Mg-Ti codoped zincblende Al0.67Sc0.33N with 4.17% and 4.17% of the cations replaced, respectively, fully relaxed, single Al28Sc16Ti2Mg2N48 SQS | r2SCAN+rVV10 | effective CN of Ti 4.0 | mean interatomic distance from Ti to its bonded neighbors 1.930 Å | effective CN of N 3.8 | mean interatomic distance from N to its bonded neighbors 1.957 Å